DFT results

[GGA-PBE] In2NiSn (Fm-3m): electronic density of states near the Fermi level (within about 0.2 eV) = 0.578 states/eV per atom, ⟨v_F⟩ = 5.798 10⁵ m/s
[PBE+U] K₂FeF₅ (potassium iron fluoride) (C2/m): magnetization M = 0.00 μB per atom
[r²SCAN] NbO₂ (niobium dioxide) (I4₁/amd), at 6 GPa: electronic density of states near the Fermi level (within about 0.2 eV) = 0.221 states/eV per atom, relative enthalpy ΔH (vs. fluorite phase) = -127.9 meV per atom
[PBE+D3(BJ)] Cd₂PI (R3m), +1.5% biaxial strain in the (0001) plane (remark: without LO-TO splitting): highest-frequency Γ mode without LO–TO splitting = 301 1/cm
[MACE-MPA-0+D3(BJ) (machine-learned potential)] HfGeO4 (P-4m2): softest optical mode frequency at q = 0 (negative if unstable) = -56.64 1/cm
[GGA-PBE] intermetallic PdAu (R3̄m), +1% biaxial strain in the (0001) plane (remark: doubtful): electronic density of states near the Fermi level (within about 0.2 eV) = 0.648 states/eV per atom
[HSE06@PBE] GeSiN₂O (Cc), -3% biaxial strain in the (010) plane: theoretical direct band gap = 5.888 eV
[PBEsol+SOC] D03 LaMg₃: electronic density of states near the Fermi level (within about 0.2 eV) = 0.541 states/eV per atom, ⟨v_F⟩ = 5.212 10⁵ m/s